First-principles data

crystal, space group, theory, result
CdRuEuH6, F-43m, r²SCAN, net magnetization 0.90 T
Ba6Ca7, R-3m, r²SCAN, net magnetization 0.014 T; spin polarization P at the Fermi energy 6 %
Pt2IrV3, Imma, r²SCAN, net magnetization 0.016 T; spin polarization P at the Fermi energy -4 %
Pt5PdRh6, Immm, r²SCAN, net magnetization 0.14 T; spin polarization P at the Fermi energy 5 %